Computed values

triclinic CuInSnTeSe₃ (space group P1)
functional: HSE06 hybrid DFT
excess enthalpy over a mechanical mixture of I4̄ CuInSnTe₄ and I4̄ CuInSnSe₄: 6.444 meV atom⁻¹